DFT results

* Hf3ZnO (Cmcm): DFT-PBEsol average volume per atom 15.9 A^3/atom
* ordered Sn0.8Ge0.2Se2 (P-3m1): mBEEF calculated maximum gap around the Fermi energy 0.495 eV, calculated highest occupied to lowest unoccupied eigenvalue gap 0.495 eV
* L12 Ni3Sn (Pm-3m), vanadium incorporated on the nickel sublattice, 1 of 24 replaced: hybrid DFT (HSE06) (remark: doubtful: the cells may be in different spin or electronic states, so their differences needn't come from the stated change) DOS within ~0.4 eV of EF 0.242 states/eV per atom, net spin magnetization integrated over the cell 13.32 μB
* tetragonal VIr, palladium incorporated on the vanadium sublattice (Pd_V), 1 of 16 replaced: rVV10 DOS within ~0.4 eV of EF 1.035 states/eV per atom, spin polarisation near the Fermi level -1.30 %, net spin magnetization integrated over the cell 1.581 μB, maximum spin magnetic moment on a single atom 0.568 μB
* Zn2Ge2Sb3P (C2): hybrid DFT (HSE06) average volume per atom 26.2 A^3/atom
* Ba2MgUO6 (Fm-3m), neutral missing barium atom (v_Ba), cell size N_atoms = 40: PBEsol+U+D3(BJ)-ATM net spin magnetization integrated over the cell 2 μB, maximum spin magnetic moment on a single atom 0.075 μB
* Sc2Au3In (10-10) surface (P-3m1), 4.1 Å slab: DFT-PBEsol work function 3.86 eV
* delta′-NbN (P63/mmc), F substituting for N, 5.56% F: DFT-PBEsol DOS within ~0.4 eV of EF 0.271 states/eV per atom
* ThNpO2Se2 (Imma): TASK maximum spin magnetic moment on a single atom 3.306 μB
* YZrAs (P4/nmm), (100) surface, 10.2 Å film: hybrid DFT (HSE06) work function 3.62 eV
* SrZn3Ga2 (P6/mmm), neutral missing zinc atom (v_Zn), supercell size: 36 atoms, reference: pure elements: DFT-PBEsol defect formation energy 0.58 eV
* TaNbRu4Co2 (Pmm2), neutral cobalt-on-tantalum antisite defect (Co_Ta), supercell size: 32 atoms, reference: pure elements: DFT (r2SCAN) defect formation energy 1.23 eV
* Rh3Pt (I4/mmm): PBEsol+DMFT maximum dynamically screened moment of a d shell in the paramagnetic state 0.156 μB, largest unscreened (instantaneous) d-shell local moment 1.317 μB, mass enhancement factor 1.197
* Sc2RuZn2 (I4/mmm), magnesium incorporated on the zinc sublattice (Mg_Zn), 1 of 10 replaced: MACE-MPA-0 (machine-learned potential) ΔE_sub 0.34 eV
* InMnI3 (C2/m): DFT-PBEsol (remark: not the ground state) E_form -0.51 eV atom⁻¹
* yttrium fluoroselenide (YSeF) (P4/nmm), (100) slab, 11.5 Å slab: hybrid DFT (HSE06) calculated VBM–CBM gap 2.41 eV
* CrFePd6 (P4/mmm): DFT-PBEsol net spin moment 0.88 μ_B/atom
* ordered Sc0.5Al0.5N (110) surface (P4/nmm), 10.8 Å slab: r2SCAN+rVV10 ionization energy 3.89 eV
* LaNiSnSi (Cmcm): DFT-PBEsol DOS within ~0.2 eV of EF 0.413 states/eV per atom
* β-polonium (10-10) surface, 12.4 Å slab: SG4 work function 3.98 eV
* HfTaSe2Te2 (P2/m), atomically thin sheet, 1-layer: DFT (LDA) work function 4.84 eV
* Cd2HgSSe2 (P3m1): r2SCAN+SOC (remark: doubtful: it includes the strain energy of another functional's geometry) E_form -0.61 eV atom⁻¹
* Nb7Mo (I4/mmm): DFT-PBEsol (remark: without LO-TO splitting) highest phonon wavenumber at q = 0 (without LO–TO splitting) 233 1/cm
* Ba2Ag4Sn2SeS5Te2 (P1): DFT-PBEsol E_form -0.69 eV atom⁻¹